Calculated properties

r2SCAN run on wurtzite AlN (P63mc), O in an interstitial position, charge -2, C3v symmetry, further mode above the host's phonon bands: the 3rd highest of 3, largest on an N with 4 Al as neighbours finished: harmonic wavenumber = 928 cm-1
LAK with a full core hole on r2SCAN geometries run on amorphous indium gallium zinc oxide with an atomic ratio of In:Ga:Zn = 1:3:2, O atom (neighbours Ga at 1.85 Å (which has 4 O), Zn at 1.90 Å (4 O), Ga at 2.09 Å (5 O); 3.48 Å from the defect) at an O vacancy (charge +2; the missing O was bonded to 3 Ga; nearest metals Ga at 1.7 Å, Ga at 1.9 Å, Zn at 3.1 Å, Zn at 3.3 Å and Ga at 3.4 Å), 1 eV smearing, energy calibration from the experimental ZnO peak position (remark: not checked against measurements; a learned potential made the glass; includes a lasting rearrangement of the glass) finished: peak cross-section of the O K-edge absorption (1st of 4 peaks) = 0.97 Mb, peak cross-section of the O K-edge absorption (2nd of 4 peaks) = 0.88 Mb, peak cross-section of the O K-edge absorption (3rd of 4 peaks) = 0.99 Mb, peak cross-section of the O K-edge absorption (4th of 4 peaks) = 0.40 Mb